Calculated properties

wurtzite ZnO, complex of a nitrogen atom occupying an oxygen lattice site and an indium atom occupying a zinc lattice site, charge state 0, C_3v symmetry by PBEsol at r2SCAN's lattice => mean separation of the defect's nitrogen atom from 3 neighbouring zinc atoms 1.925 angstrom